compound; space group; method; cell volume per atom [A^3/atom]
ordered K0.5Na0.5Br; P-3m1, trigonal; GGA-PBEsol; 30.3